Simulation summary

Compound; Symmetry; System; Theory; Remark; Result; lab value
wurtzite zinc sulphide; P63mc, #186; neutral Zn vacancy (VZn), 36-site supercell; r2SCAN meta-GGA; doubtful: the moment doesn't fit the electron count, so bands are partly filled on this k-mesh; "calculated maximum bandgap in the neighbourhood of the Fermi energy 2.711 eV; calculated energy separation between the highest filled and lowest empty states 0.000 eV"; undoped ZnS (2H, P63mc): band gap = 3.91 eV (2 K, gap at Gamma)
Sc3Ru2Ni; P4/mmm, #123; -; DFT (PBEsol); -; "modulus of rigidity (Hill average) 62.05 GPa; Young's modulus E in the Hill approximation 162.5 GPa; elastic stiffness coefficient c11 255.3 GPa; elastic stiffness coefficient c12 88.99 GPa; elastic stiffness coefficient c13 86.58 GPa; elastic stiffness coefficient c33 242.9 GPa"; -